First-principles data

With GGA-PBEsol, we obtain for a neutral yttrium vacancy (VY) in Mg3Y3CuZnAl in P-6 (27-atom cell) a density of electronic states g(E) within roughly 0.4 eV on either side of the Fermi level of 0.775 states/eV per atom.
Calculations on rhenium incorporated on the osmium sublattice (ReOs) in CsK2OsO4 in I-4m2 (1 in 4) with r²SCAN (remark: doubtful: two programs disagree under PBEsol) yield a density of electronic states g(E) within roughly 0.4 eV on either side of the Fermi level of 0.265 states/eV per atom, a spin polarisation of the electronic states near the Fermi level of 98.63 % and a total magnetic moment per cell of 3 Bohr magnetons.
With r²SCAN, we obtain for a neutral As vacancy in CsCuAs in C2/m (36-atom cell) a density of electronic states g(E) within roughly 0.4 eV on either side of the Fermi level of 0.505 states/eV per atom.
Calculations on neutral cobalt on the scandium site (CoSc) in ScHfIrCo in F-43m (32-atom cell) with r²SCAN yield a density of electronic states g(E) within roughly 0.4 eV on either side of the Fermi level of 0.339 states/eV per atom, a spin polarisation of the electronic states near the Fermi level of 57.47 %, a total magnetic moment per cell of 10.24 Bohr magnetons and a largest single-site spin moment (m_max) of 2.216 Bohr magnetons.
With HSE12s, we obtain for ZrTi2SnSe8 in C2/m a density of electronic states g(E) within roughly 0.4 eV on either side of the Fermi level of 0.115 states/eV per atom.
Calculations on a neutral ruthenium vacancy (VRu) (site 2 of 3) in Y2Ru3CoSi4 in P-4m2 (30-atom cell) with HSE03 yield a density of electronic states g(E) within roughly 0.4 eV on either side of the Fermi level of 0.377 states/eV per atom.
Calculations on bismuth incorporated on the selenium sublattice (BiSe) (site 7 of 7) in TaSn3SSe7 in Pm (14.3% Bi) with MN15-L (remark: doubtful: the average over energy may be far from the value at the Fermi level itself, and can even change the other way) yield a density of electronic states g(E) within roughly 0.4 eV on either side of the Fermi level of 0.222 states/eV per atom.
Calculations on germanium incorporated on the indium sublattice (GeIn) in Ir5In2Sn5 in I4mm (1 in 6) with r2SCAN+rVV10 (remark: doubtful: the average over energy may be far from the value at the Fermi level itself, and can even change the other way) yield a density of electronic states g(E) within roughly 0.4 eV on either side of the Fermi level of 0.376 states/eV per atom.